{"formula": "ordered Ga0.5Al0.5As", "sg": "P3m1, no. 156", "case": "P3m1 ordering, 33% unlike pairs", "xc": "SevenNet-l3i5 (machine-learned potential)", "energy per atom referenced to the P3m1-ordered phase with 17% unlike pairs [meV atom⁻¹]": -0.676}
{"formula": "ordered Ga0.5Al0.5N", "sg": "P3m1, no. 156", "case": "P3m1 ordering, 50% unlike pairs", "xc": "DFT (PBEsol)", "energy per atom referenced to the P3m1-ordered phase with 17% unlike pairs [meV atom⁻¹]": 2.050}
{"formula": "ordered InSe0.75S0.25", "sg": "P3m1, no. 156", "case": "P3m1 ordering, 0% unlike pairs", "xc": "PET-OMAD-S+D3(BJ) (machine-learned potential)", "energy per atom referenced to the P3m1-ordered phase with 17% unlike pairs [meV atom⁻¹]": -0.011}
{"formula": "MgZnO2", "sg": "P3m1", "case": "P3m1 order with 50% unlike pairs", "xc": "DFT (PBE)", "energy per atom referenced to the P3m1-ordered phase with 17% unlike pairs [meV atom⁻¹]": -5.875}